Formula	Case	Theory	Remark	Result
amorphous SiO2 with 4.1 OH per 100 Å² of surface	reaction C6H4N3* + H2O → benzotriazole + OH* at a full inhibitor layer of benzotriazole (bound by benzotriazole + OH* → C6H4N3* + H2O; 2.1 per nm²), 1.45 nm² periodic slab model	r²SCAN+rVV10	this method missed its lab check on layers' densities and losses; a higher saddle may lie on the way; one patch of a glass that a learned potential made; the slab has a lower form	activation barrier (from the adsorbed state) 0.67 eV; transition-state energy (relative to the separated reactants) -0.06 eV
clean Si(001)-2×1, calculated in a cell of four dimers	reaction AsH3(g) → AsH2* + H* (dissociative adsorption) at the two atoms of one dimer (bare Si and bare Si), 1.18 nm² simulation cell	r²SCAN+rVV10	this method missed its lab check on barriers	activation barrier (from the adsorbed state) 0.58 eV; transition-state energy (relative to the separated reactants) -0.42 eV; reverse barrier 2.11 eV
hydrogen-passivated silicon (001) surface with 2×1 periodicity	reaction H* + H* → H2(g) (recombinative desorption) at neighbouring atoms of two dimers in one row (Si-H and Ge-H), 2.36 nm² simulation cell	rev-vdW-DF2//r²SCAN+rVV10	r2SCAN+rVV10 missed its lab check on barriers	activation barrier 1.72 eV; reverse barrier (from the adsorbed products) -0.07 eV; overall barrier (largest rise from any state to a later one, desorption included) 1.89 eV
hydroxylated monoclinic HfO2(001), with 7.6 bridging OH per nm²	reaction O-H* + WF6 → O-WF5* + HF (first ligand exchange), computational cell spanning 1.06 nm^2	rev-vdW-DF2//r²SCAN+rVV10	r2SCAN+rVV10 missed its lab check on barriers; a barrierless path may exist; other bonds change too; the saddle may be that of another motion	activation barrier (from an intermediate) 0.94 eV; transition-state energy (relative to the separated reactants) -0.29 eV; reverse barrier (from an intermediate) 0.96 eV
β-Si3N4(0001) with 6.0 × 10¹⁴ NH2/cm² and 6.0 × 10¹⁴ NH/cm²	etch step (*N)2(*NH)SiF + H2O(g) → (*N)2SiF(OH)···*NH2 (H2O adding across the Si-N back bond (to *NH); biaxially strained by -2%), lateral cell size: 1.44 nm²	r²SCAN+rVV10	this method missed its lab check on barriers	activation barrier (from the adsorbed state) 1.75 eV; transition-state energy (relative to the separated reactants) 1.30 eV; reverse barrier 0.70 eV
hydroxylated monoclinic ZrO2(-111) with 4.5 bridging OH/nm²	reaction O-H* + SiMe3(NMe2) → O-SiMe3* + HNMe2 (first ligand exchange), 1.33 nm² simulation cell	RPBE//r²SCAN+rVV10	r2SCAN+rVV10 missed its lab check on barriers	activation barrier (from the adsorbed state) 1.11 eV; transition-state energy (relative to the separated reactants) 1.31 eV; reverse barrier (from the adsorbed products) 1.37 eV; overall barrier (largest rise from any state to a later one, desorption included) 1.45 eV
clean GaSb(110)	reaction Mg (adatom) + Ga (top layer) → Mg (top layer) + Ga (adatom) (an adatom's exchange into the top layer), 1.58 nm² cell	r²SCAN+rVV10	not checked against measurements	activation barrier 0.85 eV; reverse barrier 0.59 eV; overall barrier (largest rise from any state to a later one) 0.85 eV